Simulation summary

The reaction [C4H9S]* + MoCl5 → Cl* + [C4H9S]MoCl4 at a full inhibitor layer of butanethiol (bound by BuSH → C4H9S* + ½ H2; 5.0 per nm²) on (2×1)-O/Mo(110) with 1/2 ML of O at 3-fold sites (1.82 nm² cell, gas at 10 Pa) was studied in transition-state theory on optB88-vdW//r2SCAN+rVV10 (remark: not checked against measurements; an unconfirmed saddle; each molecule is taken to wait as the bound ion; the adsorbed precursor is ionized, so this holds only at about one per cell; the separated products may be too high; with estimated vibrations), where its log10 of the net rate per site in s⁻¹, ignoring competing reactions (250 °C) equals -4.0, its log10 of the net rate per site in s⁻¹, ignoring competing reactions (400 °C) equals -2.5 and its log10 of the net rate per site in s⁻¹, ignoring competing reactions (550 °C) equals -2.1.

The reaction MoO2Cl2 → MoO2Cl* + Cl* at a full inhibitor layer of aniline (bound by aniline → C6H6N* + ½ H2; 3.5 per nm²), less one molecule per cell, on (2×1)-O/W(110) with 1/2 ML of O at 3-fold sites (1.70 nm² cell) was studied in r2SCAN+rVV10 (remark: an unconfirmed saddle), where its reacting Mo-Cl distance at the transition state equals 2.56 Å, its reacting Mo-W distance at the transition state equals 2.85 Å and its reacting Cl-W distance at the transition state equals 2.73 Å.

Within transition-state theory on HSE06-D3(BJ)//r2SCAN+rVV10, H2 adsorbed on methylated amorphous SiO2 (a model of SiOCH), with 2.8 Si-CH3 and 1.4 OH per nm², carrying the product of O-H* + Mo(MeCp)(CO)2(NO) → O-Mo(CO)2(NO)* + MeCpH (1.45 nm² cell, gas at 10 Pa) (remark: not checked against measurements; one patch of a glass that a learned potential made; the slab may have a lower form) is found to have a log10 of the equilibrium fractional coverage by the intact molecule, ignoring reactions (250 °C) of -9.7.

The reaction C2H3O2* → C2H3O* + O* at a full inhibitor layer of acetic acid (bound by AcOH → C2H3O2* + ½ H2; 5.6 per nm²) on bare TiN(100) surface (1.78 nm² cell) was studied in transition-state theory on rev-vdW-DF2//r2SCAN+rVV10 (remark: r2SCAN+rVV10 missed its lab check on layers' densities and losses; faster ways of decomposing weren't searched; the product can fall back, so it assumes a further step that takes 1 s; the products may lie far above their lowest places; with estimated vibrations), where its log10 of the net rate per site in s⁻¹, ignoring competing reactions (150 °C) equals -23.8, its log10 of the net rate per site in s⁻¹, ignoring competing reactions (250 °C) equals -19.3, its log10 of the net rate per site in s⁻¹, ignoring competing reactions (350 °C) equals -16.2 and its log10 of the net rate per site in s⁻¹, ignoring competing reactions (450 °C) equals -14.0.

The reaction O-H* + HfCl4 → O-HfCl3* + HCl at a full inhibitor layer of pivalic acid (bound by tBuCOOH + OH* → C5H9O2* + H2O; 3.3 per nm²) on amorphous HfO$_2$ with 6.7×10¹⁴ OH/cm² (1.19 nm² cell) was studied in rev-vdW-DF2//r2SCAN+rVV10 (remark: not checked against measurements; one patch of a glass that a learned potential made; the inhibitors move aside, over an unknown barrier), where its reaction energy (from the separated reactants to the adsorbed products) equals -0.65 eV and its reaction energy (from the separated reactants to the separated products) equals 0.02 eV.

The reaction Ru(EtCp)2 → C14H17Ru* + H* (by C-H scission; Ru(EtCp)2 = bis(ethylcyclopentadienyl)ruthenium) at a full inhibitor layer of octylphosphonic acid (bound by OctPO3H2 → PC8H18O3* + ½ H2; 5.7 per nm²), less one molecule per cell, on bare Ru(0001) (1.57 nm² cell) was studied in optB88-vdW//r2SCAN+rVV10 (remark: not checked against measurements; from a constrained structure, not a true saddle; the reference layer relaxed to a lower form), where its transition-state energy (relative to the separated reactants) equals 2.93 eV, its activation barrier (from the adsorbed state) equals 3.87 eV and its shift of the transition-state energy by the inhibitor (inhibited less uninhibited surface, each at its best site) equals 4.61 eV.

Bis(cyclopentadienyl)dimethylhafnium adsorbed on a full inhibitor layer of acetylacetone (enol) (bound by Hacac → C5H7O2* + ½ H2; 2.7 per nm²) on clean Cu(111) (1.48 nm² cell) was studied in transition-state theory on rev-vdW-DF2//r2SCAN+rVV10 (remark: not checked against measurements; with estimated vibrations), where its log10 of the rate constant of molecular desorption in s⁻¹ (150 °C) equals 12.0.

H2 adsorbed on amorphous Si3N4 with 4.3 NH2 and 4.3 NH per nm², carrying the product of N-H* + Ru(cymene)(chd) → N-Ru(cymene)(chd·H)* (1.16 nm² cell) was studied in rev-vdW-DF2//r2SCAN+rVV10 (remark: not checked against measurements; one patch of a glass that a learned potential made; the reference surface relaxed to a lower form; the slab has a lower form), where its molecular adsorption energy (negative if bound) equals -0.10 eV.

Within rev-vdW-DF2//r2SCAN+rVV10, the reaction Ru(PhEt)(Et-chd) → Ru(PhEt)* + Et-chd (Ru(PhEt)(Et-chd) = (1-ethyl-1,4-cyclohexadiene)(ethylbenzene)ruthenium) on a-MoO$_3$ surface (4.1 OH nm⁻²) representing the native oxide of molybdenum (1.46 nm² cell) (remark: r2SCAN+rVV10 missed its lab check on barriers; a lower path may exist; from a constrained structure, not a true saddle; its electronic state is in doubt; one patch of a glass that a learned potential made) is found to have an activation barrier (from the adsorbed state) of 1.03 eV and a transition-state energy (relative to the separated reactants) of -0.82 eV.

Within optB88-vdW//r2SCAN+rVV10, the reaction Ru(acac)2(CO)2 → Ru(acac)2(CO)* + CO* (Ru(acac)2(CO)2 = bis(acetylacetonato)dicarbonylruthenium) on clean Pt(111) (1.67 nm² cell) (remark: r2SCAN+rVV10 missed its lab check on barriers; the adsorbed molecule has a nearly broken bond) is found to have an activation barrier (from the adsorbed state) of 0.87 eV.